Simulation summary

## surface dissociation step O2(ad) → 2 O(ad) on rhodium(211) with a pre-existing oxygen coverage of 16.9 atoms per nm², 1.07 nm² surface supercell
r2SCAN+rVV10//rev-vdW-DF2 results
remark: the same calculation in rev-vdW-DF2 missed its lab check on clean surfaces' barriers; the surface itself rearranges; the energy of spin polarization is rev-vdW-DF2's; the layer rearranges into a higher form than its reference, and a lower one may exist; the layer has a lower arrangement that the search missed; may include a further rebuilding of the surface; the layer is metastable; the slab's lower magnetic state isn't used
E_a from the adsorbed reactant: 0.63 eV

## Zr on W's site beside O on Se's site in free-standing monolayer 2H-WSe2
rev-vdW-DF2 results
remark: not checked against measurements
binding energy (positive if bound) for neutral pair from neutral constituents: 0.50 eV